First-principles data

[hybrid DFT (HSE06)] Ag2ZnIn (space group Cmmm): volume per atom = 18.4 Å^3/atom
[DFT (PBEsol)] Ga2Al2N3As (space group Cmm2): formation energy per atom = -0.54 eV per atom
[DFT (PBEsol)] Mg2Pt4Ag2B (space group I4/mmm) (remark: without LO-TO splitting): highest optical phonon frequency at Γ = 675 cm-1
[hybrid DFT (HSE06)] MoTiAl2 (space group P4/mmm): calculated band gap = 0.00 eV